Calculated properties

* the reaction Al(C2H5)F* → AlF* + C2H5* on Al/Ni-terminated NiAl(110): harmonic transition-state theory on rev-vdW-DF2 (remark: this method missed its lab check on barriers; the saddle has no imaginary mode on a rigid slab) log10 of the forward rate constant in s⁻¹ (200 °C) 3.5, log10 of the forward rate constant in s⁻¹ (300 °C) 5.1, log10 of the forward rate constant in s⁻¹ (400 °C) 6.2, log10 of the backward rate constant in s⁻¹ (300 °C, per site at unit coverages) 11.1
* Ru(0001) (clean surface), reaction Ru(tmm)(CO)3 → Ru(tmm)(CO)2* + CO* (Ru(tmm)(CO)3 = tricarbonyl(trimethylenemethane)ruthenium) at a full inhibitor layer of trichloro(propyl)silane (bound by Si(nPr)Cl3 → SiC3H7Cl* + 2 Cl*; 1.3 per nm²), 1.57 nm² supercell, gas pressure 10 Pa: transition-state theory on optB88-vdW//r2SCAN+rVV10 (remark: not checked against measurements; a higher saddle may lie on the way; the inhibitors move aside, over an unknown barrier; with estimated vibrations) log10 of the reverse rate constant in s⁻¹ (250 °C) 9.5, log10 of the reaction probability per collision (250 °C) 0.0
* amorphous In-Ga-Zn oxide (In:Ga:Zn = 1:3:2), In atom (bonded to 5 O; 2.88 Å from the defect) at interstitial H (charge -1; as a hydroxyl; nearest metals Ga at 2.4 Å, Ga at 2.5 Å, Zn at 2.6 Å, Zn at 2.7 Å and In at 2.8 Å): r2SCAN (remark: not checked against measurements; a learned potential made the glass; metals trap two of the electrons, and in HSE06 such forms are almost never as stable as charge +1; without the cell's charged background, about 0.2 eV higher per unit of positive charge; with the core hole its sign may differ) initial-state In 1s binding-energy shift (relative to its element's mean in the defect-free film) -0.10 eV, initial-state In 1s binding-energy shift (relative to the same atom without the defect) 0.39 eV
* (10-10) surface of AlN with one NH2 group bound to each outermost aluminum atom and one hydrogen atom to each outermost nitrogen atom, N atom (in C6H18HfN3; bonded to 2 C and Hf; one of 3 alike) of the adsorbed product of the step N-H* + Hf(NMe2)4 → N-Hf(NMe2)3* + HNMe2, adsorbed at an areal density of 1.08/nm²: r2SCAN on r2SCAN+rVV10 geometries (remark: the product may have lower forms) Bader charge of N (ground state) -1.31 e, Bader charge of N (with the core hole, counting its charge) -1.20 e, adsorbate's gain of Bader electrons with the core hole (which overstates the charge transfer) 0.15, range of the initial-state N 1s shifts over the like atoms (highest less lowest) 0.33 eV
* amorphous HfO2 capacitor with Ti3AlC(001) electrodes, mean line of the regular Al atoms inside the electrode in a stack: PBEsol on r2SCAN geometries (remark: one small model of the interface; the frozen core made Al's shifts 12% off in test molecules) standard deviation over atoms of the initial-state Al 2p shift 0.05 eV
* F-43m GaAs host with tin incorporated at 3.12% of the gallium lattice positions (6.9×10²⁰ cm⁻³), non-SOC calculation, ordered array of neutral impurities, host at its undoped r2SCAN lattice constants: HSE06 on r2SCAN geometries (remark: this method missed its lab check) theoretical change in the band gap on doping (between the host-like band edges) -0.053 eV
* Be-doped tetragonal (P42/nmc) ZrO2 with Be on 9.38% of cation sites and compensating vacancies on 4.69% of O sites, zero stress, one Zr29Be3O61 special quasirandom structure (SQS): PBEsol (remark: not checked against measurements; the tetragonal cell is distorted, and is tetragonal only on average) shortest edge of the pseudocubic cell 5.075 Å, middle edge of the pseudocubic cell 5.100 Å, longest edge of the pseudocubic cell 5.118 Å
* reaction Sc(CH3NCH2)(N(CH3)2)* → Sc(N(CH3)2)* + CH3NCH2* on Al/Sc-terminated Al3Sc(111): r2SCAN+rVV10//rev-vdW-DF2 (remark: this method puts whole depositions too far uphill) reaction energy (each species adsorbed separately) 0.15 eV